Computed values

compound, system, theory, remark, result
ZnCl2* → ZnCl* + Cl* on Ir(111), -, rev-vdW-DF2, this method puts whole depositions too far uphill, ΔE_rxn (species adsorbed separately) -0.16 eV
otherwise H-terminated Si(001)-(2×1), "reaction SiCl2(g) → SiCl2* (addition to dangling bonds; the Si atom bridges the two sites) at the two atoms of one dimer (bare Ge and bare Ge), 2.36 nm² cell", rev-vdW-DF2//r²SCAN+rVV10, not checked against measurements, "reaction energy with the separated reactants as the zero of energy, to the product -1.96 eV"
step in which adsorbed NH2 and adsorbed O react to give adsorbed NH and adsorbed OH on Co/Si-terminated CoSi(100), -, r²SCAN+rVV10//rev-vdW-DF2, not checked against measurements; the energy of spin polarization is rev-vdW-DF2's; the slab's lower magnetic state isn't used, ΔE_rxn (species adsorbed separately) 0.42 eV
elementary step SiH3F* + * → SiH2F* + H* on TaSi2(10-12) with Si termination, -, r²SCAN+rVV10//rev-vdW-DF2, not checked against measurements, ΔE_rxn (species adsorbed separately) -0.31 eV
splitting of MoO(CH2CHCHCH2)* into co-products MoO* and CH2CHCHCH2* on the (110) face of molybdenum, -, optB88-vdW//rev-vdW-DF2, "this method puts whole depositions too far uphill; close to its periodic image, so may depend on the cell's size", ΔE_rxn (species adsorbed separately) 0.48 eV
the reaction AlH(CH3)2* + ScCl3* → AlH(CH3)2Cl* + ScCl2* on Al/Sc-terminated Al3Sc(111), -, RPBE//rev-vdW-DF2, this method puts whole depositions too far uphill, ΔE_rxn (species adsorbed separately) 0.68 eV
porous carbon-doped oxide (SiCOH) with a methyl-to-silicon ratio of 2:3 (Si27C18O45H54 supercell), "reaction Si-CH3 + H2O → Si-OH + CH4 of one molecule with one Si-CH3 bond, at one 1.84 Å bond picked as typical, with the attacked Si bonded to 3 O and 1 C, and the leaving C to 3 H and 1 Si at angles of 111°, 111° and 111° to the bond", rev-vdW-DF2 on r²SCAN+rVV10 geometries, the same calculation in r2SCAN+rVV10 missed its lab check on reaction energies; the glass is a bond-switching model, "energy of reaction (referenced to the free gas and pristine glass, with the byproduct desorbed to the gas phase, negative when favorable) -1.03 eV"
CHCOH* → CCOH* + H* on Ru(10-11), -, rev-vdW-DF2, not checked against measurements, ΔE_rxn (species adsorbed separately) -0.17 eV